{"formula": "ordered InAs0.25P0.75", "sg": "P-43m", "case": "Sb substitutional on P, ordered structure, atoms exchanged with the bulk elements", "xc": "r2SCAN+rVV10 with HSE06 band edges", "remark": "not checked against measurements", "E_form (EF at midgap) [eV]": 0.57, "preferred defect charge q with the electron chemical potential at mid-gap [e]": 0.00}
{"formula": "ordered Sc0.125Al0.875N", "sg": "Cm", "case": "Ni at an interstitial site, ordered structure, atoms exchanged with the bulk elements", "xc": "rev-vdW-DF2 with HSE06 band edges", "remark": "a lower state may be missing; not checked against measurements", "E_form (EF at midgap) [eV]": 4.28, "preferred defect charge q with the electron chemical potential at mid-gap [e]": 0.00}
{"formula": "zinc-blende AlAs", "sg": "F-43m", "case": "Si on As's site, with the pure elements as reservoirs", "xc": "r2SCAN with HSE06 band edges", "remark": "not checked against measurements", "E_form (EF at midgap) [eV]": 2.07, "preferred defect charge q with the electron chemical potential at mid-gap [e]": -1}
{"formula": "β-Ga2O3", "sg": "C2/m", "case": "interstitial Fe, with the pure elements as reservoirs", "xc": "rev-vdW-DF2 with HSE06 band edges", "remark": "a lower state may be missing; an unsure finite-size correction; not checked against measurements", "E_form (EF at midgap) [eV]": 1.71, "preferred defect charge q with the electron chemical potential at mid-gap [e]": 3}
{"formula": "2H-MoTe2", "sg": "P63/mmc", "case": "C at an interstitial site, μi = μi(pure element) for every species", "xc": "rev-vdW-DF2 with HSE06 band edges", "remark": "a lower state may be missing; not checked against measurements", "E_form (EF at midgap) [eV]": 2.41, "preferred defect charge q with the electron chemical potential at mid-gap [e]": 0.00}
{"formula": "rhombohedral Sb2Te3", "sg": "R-3m", "case": "Cr on Sb's site, with the pure elements as reservoirs", "xc": "rev-vdW-DF2 with HSE06 band edges", "remark": "an unsure finite-size correction; not checked against measurements", "E_form (EF at midgap) [eV]": 0.06, "preferred defect charge q with the electron chemical potential at mid-gap [e]": 0.00}
{"formula": "alpha-As2Se3", "case": "H substitutional on Se, occupying the 4e lattice site, which has 2 arsenic nearest neighbours at 2.41 Å on average, with atoms exchanged with the pure elemental phases", "xc": "rev-vdW-DF2 with HSE06 band edges", "remark": "not checked against measurements", "E_form (EF at midgap) [eV]": 1.21, "preferred defect charge q with the electron chemical potential at mid-gap [e]": 1}
{"formula": "rutile SnO2", "sg": "P42/mnm", "case": "In on Sn's site, with the pure elements as reservoirs", "xc": "rev-vdW-DF2 with HSE06 band edges", "remark": "not checked against measurements", "E_form (EF at midgap) [eV]": 2.14, "preferred defect charge q with the electron chemical potential at mid-gap [e]": -1}